| Compound | Symmetry | Method | Remark | E_form [eV/atom] | observed |
|---|---|---|---|---|---|
| PbCdTe2 | P3m1 | TPSS | doubtful: it includes the strain energy of another functional's geometry | -0.27 | - |
| Ca3GeS | Pm-3m, cubic | MACE-MPA-0 (machine-learned potential) | - | -0.92 | - |
| Ba2Hf2Se3Te3 | P-6m2, hexagonal | BLYP | - | -1.39 | - |
| Rb2NaV3F12 | R-3m, rhombohedral | PBE+U | - | -3.22 | - |
| ZrNiSi2 | P4/mmm, tetragonal | DFT (PBEsol) | - | -0.57 | - |
| WMoO6 | P4/mmm | WC | doubtful: it includes the strain energy of another functional's geometry | -2.02 | - |
| ZnSn2GeO4 | Cm, monoclinic | DFT-LDA | doubtful: it includes the strain energy of another functional's geometry | -1.44 | - |
| MgBeS4 | P21/c, monoclinic | PET-MAD-S 1.6 (machine-learned potential) | - | -0.81 | - |
| Pb2Pd | I4/mmm | PET-OMat-S (machine-learned potential) | doubtful: it includes the strain energy of another functional's geometry | -0.15 | - |
| tantalum arsenide | P63/mmc, hexagonal | DFT (PBEsol) | - | -0.52 | - |
| CuTaO3 | R-3c, rhombohedral | SevenNet-l3i5+D3(BJ) (machine-learned potential) | - | -2.00 | - |
| TaNb3P4 | C2, monoclinic | DFT (PBEsol) | - | -1.09 | - |
| HgZn3S4 | P3m1, trigonal | PET-OMat-S+D3(BJ) (machine-learned potential) | - | -0.68 | - |
| tantalum pentoxide | Cmmm, orthorhombic | r2SCAN meta-GGA | - | -3.10 | Ta2O5 (phase not stated): formation enthalpy = -488.8 kcal/mol (298 K, combustion calorimetry) |
| Ca3AsSb | Pmm2, orthorhombic | LAK | - | -1.00 | - |
| Hf2ZrO6 | Immm, orthorhombic | r2SCAN meta-GGA | - | -3.81 | - |